Within SevenNet-0 (machine-learned potential), CaPbTi2O5S in Amm2, orthorhombic is found to have a volume of 15 Å³/atom.